DFT results

[LAK on r²SCAN geometries] a-Ga2O3, O atom (bonded to 3 Ga; 2.99 Å from the defect) at an O vacancy (charge 0; the missing O was bonded to 3 Ga; nearest metals Ga at 1.4 Å, Ga at 1.8 Å, Ga at 2.2 Å, Ga at 2.8 Å and Ga at 3.0 Å) (remark: such values missed their lab check; a learned potential made the glass): quadrupole coupling C_Q of ¹⁷O = 4.28 MHz
[rev-vdW-DF2] SiI2CH3 adsorbed on Si/Ti-terminated C54-TiSi2(131) (axes a < b < c) (remark: this method missed its lab check; some starts fell apart, so it may be short-lived): formation energy (against CH4(g), SiH4(g), HI(g) and H2(g)) = -3.79 eV